Calculations on interfacial Sc in the Cu(111)/N-TiN(111) coincidence interface (N-terminated TiN) (area per solute 0.66 nm², supercell with 4:3 surface cells, rotation angle 30°, in-plane strains in TiN of -2.4% and -2.4%) with DFT (r2SCAN) (remark: not checked against measurements; an idealized interface, with no sites tried inside the TiN; the two sides sheared, so it depends on the coverage) yield a surface segregation energy, substitutional solute in bulk Cu to the TiN fracture surface, negative if bound of -4.53 eV. With DFT (r2SCAN), we obtain for Rh at the coincidence interface of Cu(111) with β-Si3N4(0001) (one solute atom per 0.50 nm², matched at 9:1 surface cells, rotated by 0°, Si3N4 strained by -0.3% and -0.3%) (remark: not checked against measurements; an idealized interface, with no sites tried inside the Si3N4; the conductor would break within itself first; the fracture surfaces are metastable; includes a transfer of charge that parted faces wouldn't have) a surface segregation energy, substitutional solute in bulk Cu to the Si$_3$N$_4$ fracture surface, negative if bound of 0.71 eV. With DFT (r2SCAN), we obtain for cobalt at the coincidence-lattice interface between the (111) face of Cu and the (0001) face of Ti (A = 0.66 nm² per solute, coincidence lattice of 4:3 surface meshes, azimuthal rotation 30°, Ti strained by -0.6% and -0.6%) (remark: not checked against measurements; an idealized interface, with no sites tried inside the Ti; the conductor would break within itself first) an energy of segregation to the free titanium fracture surface from substitutional solution in bulk copper (negative when exothermic) of -0.25 eV. With DFT (r2SCAN), we obtain for S at the coincidence interface of Cu(111) with W(110) (one solute atom per 1.11 nm², matched at 10:8 surface cells, rotated by 5.3°, W strained by -0.3% and -2.3%) (remark: not checked against measurements; an idealized interface, with no sites tried inside the W; the conductor would break within itself first) an energy of segregation to the free tungsten fracture surface from substitutional solution in bulk copper (negative when exothermic) of -3.95 eV. Calculations on interfacial Y in the coincidence cell of Cu(111) on Ta-terminated trigonal Ta$_2$N(0001) (area per solute 0.72 nm², supercell with 13:9 surface cells, rotation angle 13.9°, in-plane strains in Ta$_2$N of -1.2% and -1.2%) with DFT (r2SCAN) (remark: not checked against measurements; an idealized interface, with no sites tried inside the Ta2N; the conductor would break within itself first) yield a surface segregation energy, substitutional solute in bulk Cu to the Ta$_2$N fracture surface, negative if bound of -1.69 eV. With DFT (r2SCAN), we obtain for palladium at the Σ17 (410)[001] symmetric tilt boundary in face-centered cubic copper (one segregated atom for every 0.79 nm² of boundary) (remark: not checked against measurements) a ΔE$_{seg}$,FS from substitutional bulk Cu, solute in as-cleaved position, negative if bound of -0.09 eV. Calculations on Rh at the coincidence interface of Cu(111) with bcc Ta(110) (one solute atom per 0.78 nm², matched at 14:10 surface cells, rotated by 10.2°, Ta strained by 3.1% and -2.7%) with DFT (r2SCAN) (remark: not checked against measurements; an idealized interface, with no sites tried inside the Ta; the conductor would break within itself first) yield a solute free-surface segregation energy, Cu fracture surface vs bulk Cu substitutional site (negative if favourable) of 0.10 eV.